lattice diffusion of Hf in fcc Rh by RPBE (remark: the same calculation in r2SCAN missed its lab check) => migration barrier of the pair of substitutional Hf and a vacancy on Rh sites 1.71 eV
alpha-BeO, H–B defect pair (H_i–B_Be), C1-symmetric defect with net charge -4 by r²SCAN (remark: the structure may be metastable in r2SCAN) => bond length B-H (at the defect) 1.155 Å, net spin moment 0 μB
As vacancy with added F near the interface of Al2O3 on cation-terminated In0.5Ga0.5As(001), 4.9 Å into In0.5Ga0.5As from interface 1 (cation-terminated top (001) face of In0.5Ga0.5As, in contact with Al2O3) by HSE (remark: one site in one model; this method missed its lab check) => isotropic Ga-69 hyperfine coupling of the atom with the most spin (charge state +1) 2236.0 MHz
the gas-phase ligand exchange GaH(C2H5)2 + SiH4 → GaH2(C2H5) + SiH3CH2CH3 by ωB97M-V//ωB97X-D3(BJ) => Eckart tunneling factor at the highest transition state (100 °C) 1.1, Eckart tunneling factor at the highest transition state (200 °C) 1.1, Eckart tunneling factor at the highest transition state (300 °C) 1, Eckart tunneling factor at the highest transition state (400 °C) 1
CuAu-I ordered InGaAs2 in P-4m2, Zn–Si defect pair (Zn_Ga–Si_Ga), In and Ga in alternate (001) planes (the real alloy is mostly random), charge 0, atom: Si with 4 As at 2.37 to 2.41 Å, part of the defect by r2SCAN ΔSCF (remark: such values missed their lab check; one k-point can split like atoms by about 0.3 eV; the frozen core may make Si's shifts 10 to 20% too large) => core-level Si 2p binding-energy shift (relative to Si on Ga's site at charge +1) -0.26 eV, initial-state part of the Si 2p shift (relative to Si on Ga's site at charge +1) -0.27 eV, final-state (screening) part of the Si 2p shift (relative to Si on Ga's site at charge +1) 0.01 eV
β-Ga2O3, Mg–Cl defect pair (Mg_Ga–Cl_O), 0 charge state, on the gallium site coordinated by 6 O at 1.94 to 2.07 Å and the oxygen site coordinated by 3 Ga at 1.84 to 1.94 Å by r²SCAN => Bader charge of O (one atom 2.2 Å from the defect's centre) -1.35 e, Bader charge of O (one atom 2.3 Å from the defect's centre) -1.34 e, Bader charge of O (mean over 2 atoms 2.4 Å from the defect's centre) -1.35 e, Bader charge of Ga (one atom 2.6 Å from the defect's centre) 1.96 e, Bader charge of Ga (one atom 3.0 Å from the defect's centre) 1.86 e, Bader charge of O (one atom 3.1 Å from the defect's centre) -1.28 e
Si-N bond breaking by HF(aq) plus H3O⁺(aq) in SiCN modeled as a SiF3-NHSi(CH3)3 cluster, associative mechanism, 3 additional explicit waters, preformed etchant complex at 1 mol/L by ωB97M-V/C-PCM//B3LYP-D4 (remark: this method missed its lab check; no saddle was found, so a constrained structure stands in for it) => Gibbs energy of the first transition state relative to the separated reactants (Si-F forms and H transfer, 25 °C) 39.5 kJ/mol
α-cristobalite SiO2(101) at a hydroxyl coverage of 4.9 nm⁻² (one OH per silanol Si), reaction O-W(NtBu)2(NMe2)* + H → O-W(NtBu)2* + HNMe2 (ligand's removal by a hydrogen atom; following O-H* + W(NtBu)2(NMe2)2 → O-W(NtBu)2(NMe2)* + HNMe2; the grafted W is bonded to one O of the surface), cell area 1.63 nm² by RPBE//r2SCAN+rVV10 (remark: not checked against measurements; the surface has already gained unpaired spins) => activation barrier (from the adsorbed state) 0.36 eV
a-InGaZnO (In:Ga:Zn = 1:1:4), O atom (neighbours Ga at 1.85 Å (which has 4 O), Zn at 1.93 Å (5 O), Zn at 1.93 Å (4 O)), pristine, quenched model 5, 1 eV broadening, energies calibrated against the measured ZnO peak by r2SCAN with half a core hole (remark: such values missed their lab check; a learned potential made the glass) => onset of the O K-edge absorption (where the cross-section reaches 0.25 Mb) 532.34 eV, centroid of the O K-edge absorption (over 528 to 548 eV) 538.75 eV, peak energy of the O K-edge absorption (1st of 4 peaks) 535.3 eV, peak energy of the O K-edge absorption (2nd of 4 peaks) 537.0 eV, peak energy of the O K-edge absorption (3rd of 4 peaks) 539.8 eV, peak energy of the O K-edge absorption (4th of 4 peaks) 545.0 eV
VSi2 in P6_222, one C atom captured by the Si monovacancy, C with 5 Si and 5 V neighbors, incl. vacancy formation, μ_C from diamond, μ_Si from pure Si by r2SCAN+rVV10 on rescaled r2SCAN geometries (remark: not checked against measurements) => solution energy (without zero-point energy) 3.25 eV
monoclinic ZrO2 in P2_1/c, F–N defect pair (F_i–N_O), charge -1, spin 1/2, on the O site with 3 Zr at a mean 2.09 Å, about C1 symmetry, nucleus: Zr with 7 O at 2.05 to 2.29 Å, 4.4 Å from the atom with the most spin by PBEsol on HSE06 geometries (remark: this charge is never the stable one; the isotropic part is numerically unsure by about 3 MHz; the isotropic part lacks core polarization) => isotropic ⁹¹Zr hyperfine coupling a -6.26 MHz
amorphous In-Zn oxide (In:Zn = 1:3), O atom (bonded to 2 In and 1 Zn; 3.44 Å from the defect) at an O vacancy (charge 0; the missing O was bonded to 2 In and 1 Zn; nearest metals Zn at 1.2 Å, In at 1.9 Å, In at 2.1 Å, Zn at 3.2 Å and Zn at 3.4 Å) by r²SCAN (remark: not checked against measurements; a learned potential made the glass; with the core hole its sign may differ) => initial-state O 1s binding-energy shift (relative to its element's mean in the defect-free film) -0.20 eV, initial-state O 1s binding-energy shift (relative to the same atom without the defect) 0.08 eV
pristine α-Al2O3(1-102), ordered monolayer of the phosphonic acid C8H19O3P (R-PO(OH)2 → RPO3H* + H*, R = octyl, H* on a surface anion) by r2SCAN+rVV10 on rev-vdW-DF2 geometries (remark: not checked against measurements; a small difference, which magnifies errors; at one density or more, protons moved, so the layer isn't quite the equation's product) => reaction energy per added molecule (on going from 2.74 to 4.11 per nm², negative if favourable) -5.2 eV
Si2Cl6 on iPr-amd-precovered Ni/Si-terminated NiSi(111) (1.3 iPr-amd/nm²), 1.54 nm² cell, iPr-amd: N,N'-diisopropylacetamidinate by r2SCAN+rVV10//rev-vdW-DF2 (remark: the same calculation in rev-vdW-DF2 missed its lab check on clean surfaces) => adsorption energy (negative if bound) -0.64 eV
freestanding (110)-oriented rutile SnO2 (P42/mnm) film 4 cation layers thick, oxygen added in peroxide form, 2 O per side in a 43 Å² (2×1) cell by one-shot HSE06 on r2SCAN+rVV10 orbitals and geometries (remark: not checked against measurements) => surface energy (mean of both faces, relative to the crystal and free O2 at 0 K) 1.99 J/m², energy relative to the bulk rutile (P42/mnm) phase and free O2 at 0 K 667.7 meV per cation, energy change from the bare film (per O added as a peroxide, taking up O2, negative if favorable) 1.041 eV, change in ionisation energy from the bare film (from the bulk band edge, mean of both faces) 0.22 eV
amorphous phase of As2Se3, one Ar atom by r2SCAN+rVV10 (remark: not checked against measurements; a learned potential made the glass; in some cells one of the path's saddles is unconfirmed, so the barrier may be too low, or a lower path may be missing, or the top is approximate, as no saddle converged) => barrier to permeation (highest point of the easiest path through the glass, relative to the free gas, median over 5 cells) 0.99 eV, barrier to permeation with zero-point energy (highest point of the easiest path through the glass, relative to the free gas, median over 5 cells) 1.01 eV, barrier to diffusion (highest point of the easiest path through the glass, relative to the lowest site, median over 5 cells) 1.07 eV, barrier to diffusion with zero-point energy (highest point of the easiest path through the glass, relative to the lowest site, median over 5 cells) 1.07 eV
amorphous In-Ga-Zn oxide (In:Ga:Zn = 10:1:1), O atom (bonded to 2 In, 1 Ga and 1 Zn; 3.01 Å from the defect) at an O vacancy holding one H (charge +1; as H on metal; the missing O was bonded to 2 In and 1 Ga; nearest metals Ga at 2.0 Å, In at 2.3 Å, In at 2.7 Å, Zn at 3.7 Å and Ga at 3.8 Å) by LAK on r2SCAN geometries (remark: such values missed their lab check; a learned potential made the glass) => quadrupole coupling C_Q of ¹⁷O -2.58 MHz
(-111)-oriented monoclinic HfO2 after surface hydroxylation (2.3 × 10¹⁴ terminal and 2.3 × 10¹⁴ bridging OH groups/cm²), Ti atom (bonded to 4 O, and to 2 O of the surface) of intact adsorbed Ti(OiPr)4, surface coverage 0.57 nm⁻² by PBEsol ΔSCF on r2SCAN+rVV10 geometries (remark: not checked against measurements; less sure for a transition metal in a compound) => core-level Ti 2p3/2 binding-energy shift (relative to Ti bonded to 4 O in gaseous Ti(OiPr)4) 0.21 eV
amorphous In-Ga oxide (In:Ga = 1:5), O atom (bonded to 2 In and 2 Ga; 3.32 Å from the defect) at an O vacancy (charge +2; the missing O was bonded to 1 In and 2 Ga; nearest metals Ga at 2.5 Å, In at 2.7 Å, In at 3.4 Å, Ga at 3.6 Å and Ga at 3.7 Å) by HSE06 on r2SCAN geometries (remark: such values missed their lab check; a learned potential made the glass; includes a lasting rearrangement of the glass) => quadrupole coupling C_Q of ¹⁷O 3.00 MHz
shorted metal-ferroelectric-metal structure of Pca2_1 Hf0.5Zr0.5O2(001) with O-terminated RuO2(100) as top and bottom electrodes, 8 cation planes thick, ordered alloy, rutile RuO2 strained to fit the film, abrupt single-domain model, polarization counted from cubic fluorite, with 1/2 O added for each outermost cation at its top interface, polarized away from the top interface by RPBE on r2SCAN+rVV10 geometries (remark: not checked against measurements; sensitive to spin; the film became distorted at an interface) => out-of-plane electric field in the film (negative if it opposes the polarization) -9.7 MV/cm
the aqueous cleavage of the Al-N bond of Al(OH)F(H2O)-NHAl(OH)2(H2O) (a cluster model of AlN) by HF with H3O⁺, 3 further explicit waters, etchant at 1 mol/L, its parts already together, a path on which the metal first binds the new group by LC-ωPBE-D3(BJ)/SMD//B3LYP-D4 (remark: this method missed its lab check; includes the metal's uptake of water; the metal may hold too few waters; forms with a further bridge, which can be much lower, were left out) => Gibbs energy of the reactant complex relative to the separated reactants (25 °C) -62.0 kJ/mol, Gibbs energy of the first transition state relative to the separated reactants (Al-F forms, 25 °C) -51.5 kJ/mol, Gibbs energy of the intermediate relative to the separated reactants (with the bond whole and a new group other than water on the metal, 25 °C) -79.0 kJ/mol, Gibbs energy of the second transition state relative to the separated reactants (Al-N breaks, 25 °C) -22.8 kJ/mol, Gibbs energy of the product complex relative to the separated reactants (25 °C) -143.1 kJ/mol
interstitial H near the interface of amorphous Al2O3 on SnO(001), 4.9 Å deep in the amorphous Al2O3 measured from interface #2, number of bonds: 1 to O for charge +1 e, 2 to Al for charge -1 e by HSE06+D3(BJ) (remark: one site in one model; its depth differs with its charge; this method missed its lab check) => effective correlation energy U (charge 0) -2.75 eV
Rh(CH2CHCH2)3 + CH3CH2OH → Rh(CH2CHCH2)2(CH3CH2O) + CH3CHCH2 (gas-phase protonolysis) by PBE0-D3(BJ)//ωB97X-D3(BJ) (remark: the same calculation in ωB97M-V missed its lab check on transition metals' reaction enthalpies) => reaction enthalpy at 298 K 64.5 kJ/mol
DMAS on bare Cu(110), adsorbed without dissociation, 0.93/nm² by rev-vdW-DF2 (remark: the same calculation in r2SCAN+rVV10 missed its lab check; at best metastable, as a reacted form is lower in r2SCAN+rVV10) => adsorption energy (negative if bound) -1.16 eV
amorphous In-Zn oxide (In:Zn = 5:1), O atom (bonded to 3 In and 1 Zn; 3.18 Å from the defect) at interstitial H (charge -1; as H on metal; nearest metals In at 1.9 Å, In at 2.0 Å, Zn at 2.7 Å, In at 2.9 Å and In at 3.5 Å) by r²SCAN (remark: such values missed their lab check; a learned potential made the glass; usually not the lowest form at this charge; includes a lasting rearrangement of the glass) => quadrupole coupling C_Q of ¹⁷O -1.86 MHz, field-gradient asymmetry η 0.78
initially bare Ir(100), after adsorbing 13.6 N per nm², 1.18 nm² cell by RPBE//r2SCAN+rVV10 (remark: a rebuilt layer, which a real surface needn't reach; r2SCAN+rVV10 missed its lab check on level shifts) => work function 5.29 eV, change in work function from the unmodified surface -0.11 eV
ferroelectric orthorhombic (Pca2_1) Hf0.5Zr0.5O2(111) sandwiched between short-circuited Ir(111) electrodes, 6 cation planes thick, ordered alloy, fcc Ir strained to fit the film, abrupt single-domain model, polarization counted from cubic fluorite, with 1/2 H added for each outermost cation at its top interface, polarized toward the top interface, at the interface that the polarization points away from by r2SCAN+rVV10 (remark: not checked against measurements) => areal density of contacts from the film's O to the electrode's Ir 8.8 per nm², shortest length of contacts from the film's O to the electrode's Ir 1.98 Å, mean length of contacts from the film's O to the electrode's Ir 2.14 Å, areal density of contacts from the film's Hf to the electrode's Ir 15.5 per nm², shortest length of contacts from the film's Hf to the electrode's Ir 2.97 Å, mean length of contacts from the film's Hf to the electrode's Ir 3.44 Å
metathesis reaction PtF6 + SiH2I2 → PtF5I + SiH2FI in the gas phase by CCSD(T)//ωB97X-D3(BJ) (remark: not checked against measurements; strong spin-orbit coupling is left out) => reaction enthalpy at 298 K -269.0 kJ/mol
single F atom on free-standing 1L h-BN with a 21.8° 5–7 tilt grain boundary and B–B bonds, incident from below and resting where it lands, relaxed defect with inequivalent faces by HSE06-D3(BJ) on r2SCAN+rVV10 geometries => net spin moment 1 μB
V_O close to the interface in SiO2/Si(001) model 3, 1.8 Å deep in amorphous SiO2 measured from interface 1, site bonded to 2 Si atoms, Fermi level at the VBM of Si, O2 molecules as reservoir by HSE (remark: one site in one model; not checked against measurements) => formation energy (charge 0) 5.08 eV
Ge(111) with a single hydrogen atom chemisorbed on each first-layer germanium atom, etch step (*Ge)2Ge(OH)2 + H2O(g) + NH3(g) → (*Ge)Ge(OH)3 + *GeH + NH3(g) (H2O breaking the Ge-Ge back bond, with NH3 as the proton's relay; once the site has reacted with 1 H2O), cell area 1.25 nm² by r2SCAN+rVV10 (remark: the saddle covers only a later part of the step) => lower bound on the transition state's imaginary frequency 852 cm-1
PdAl in P2_13, O at a vacancy of Pd near Pd on Al's site by r²SCAN (remark: not checked against measurements) => formation energy relative to that of interstitial O next to a vacancy of Al -0.42 eV